DFT results

Compound; Case; Functional; Result
the intermediate in the aqueous oxidation of the Ge-Ge bond of Ge(OGeH3)2(GeH3)-GeH3 (a cluster model of germanium under its native oxide) by H2O2; "3 further explicit waters, etchant at 1 mol/L, multistep oxidation; at this point: adduct"; ωB97M-V/SMD//B3LYP-D4; "Ge-Ge Wiberg bond order (bond to the leaving group) 0.91; intrinsic atomic orbital charge on the central Ge 0.89 e; intrinsic atomic orbital charge on the leaving Ge 0.24 e"
intermediate in the aqueous cleavage of the Ge-Ge bond of GeH2(GeH3)-GeH3 (a cluster model of germanium) by HF2⁻; "4 further explicit waters, etchant at 1 mol/L, direct path with no adduct; at this point: with the bond broken and a new group on the center"; ωB97M-V/SMD//B3LYP-D4; "Ge-Ge Wiberg bond order (bond to the leaving group) 0.08; intrinsic atomic orbital charge on the central Ge 0.66 e; intrinsic atomic orbital charge on the leaving Ge -0.31 e; Ge-F Wiberg bond order (new bond) 0.48"
second transition state in the aqueous cleavage of the Ge-Ge bond of Ge(OH)2-Ge on an edge of a ten-atom cage cut from germanium and capped with H, as on a (100) face (a cluster model of germanium) by HF2⁻; "3 further explicit waters, etchant at 1 mol/L, associative path; at this point: Ge-Ge breaks and H transfer"; ωB97M-V/SMD//B3LYP-D4; "Ge-Ge Wiberg bond order (bond to the leaving group) 0.07; intrinsic atomic orbital charge on the central Ge 1.37 e; intrinsic atomic orbital charge on the leaving Ge -0.40 e"
intermediate in the aqueous oxidation of the Ge-Ge bond of Ge(OGeH3)3-GeH3 (a cluster model of germanium under its native oxide) by peracetic acid; "3 further explicit waters, etchant at 1 mol/L, multistep oxidation; at this point: adduct"; ωB97M-V/SMD//B3LYP-D4; "Ge-Ge Wiberg bond order (bond to the leaving group) 0.89; intrinsic atomic orbital charge on the central Ge 1.28 e; intrinsic atomic orbital charge on the leaving Ge 0.28 e"
the first transition state in the aqueous cleavage of the Ge-Ge bond of Ge(GeH3)(OH)2-GeH3 (a cluster model of germanium) by HF2⁻; "no further explicit waters, etchant at 1 mol/L, associative path; at this point: Ge-F forms"; ωB97M-V/SMD//B3LYP-D4; "Ge-Ge Wiberg bond order (bond to the leaving group) 0.93; intrinsic atomic orbital charge on the central Ge 0.95 e; intrinsic atomic orbital charge on the leaving Ge 0.26 e; Ge-F Wiberg bond order (forming bond) 0.13"
intermediate in the aqueous cleavage of the Ge-Ge bond of GeH(GeH3)2-GeH3 (a cluster model of germanium) by HF with H3O⁺; "3 further explicit waters, etchant at 1 mol/L, its parts already together, dissociative path; at this point: with the bond broken and nothing in its place"; ωB97M-V/SMD//B3LYP-D4; "Ge-Ge Wiberg bond order (bond to the leaving group) 0.19; intrinsic atomic orbital charge on the central Ge 0.36 e; intrinsic atomic orbital charge on the leaving Ge 0.64 e"
the second transition state in the aqueous cleavage of the Ge-Ge bond of Ge(GeH3)(OH)2-GeH3 (a cluster model of germanium) by OH⁻; "4 further explicit waters, etchant at 1 mol/L, associative path; at this point: Ge-Ge breaks"; ωB97M-V/SMD//B3LYP-D4; "Ge-Ge Wiberg bond order (bond to the leaving group) 0.19; intrinsic atomic orbital charge on the central Ge 1.28 e; intrinsic atomic orbital charge on the leaving Ge -0.37 e"